Simulation summary

| Crystal | Symmetry | Method | Incompressibility [GPa] |
|---|---|---|---|
| cubic tantalum palladium silicide (Ta6Pd16Si7) | Fm-3m | r2SCAN | 218 |
| BaCu4AsS2 | P4/mmm | r2SCAN | 81 |
| triclinic Mo9O23F8 | P1 | r2SCAN+U+rVV10 | 25 |
| TiWO5 | C2/m | r2SCAN | 152 |
| monoclinic barium hafnium oxide (Ba2Hf3O8) | C2/m | r2SCAN | 112 |
| monoclinic silver vanadium oxide (AgVO4) | C2/c | r2SCAN | 20 |
| MgPd2Al | I4/mmm | r2SCAN | 136 |
| Ca2GaO2(BO3) | Ima2 | r2SCAN | 131 |
| SrAl12Sb6Se10 | I-43m | r2SCAN+rVV10 | 47 |
| tetragonal TmAu3 intermetallic | I4/mmm | LDA | 148 |
| tetragonal Ir6BeZnGa4 intermetallic | P4mm | r2SCAN | 250 |
| monoclinic lutetium hafnium vanadium oxide (Lu3HfV4O12) | P21/m | r2SCAN | 199 |